{"compound": "orthorhombic tungsten aluminum sulfide (WAlS4)", "space_group": "#65", "system": "+1.8% shear strain between [100] and [001]", "method": "r²SCAN", "remark": "without LO-TO splitting", "highest Γ-point phonon frequency [cm⁻¹]": 443}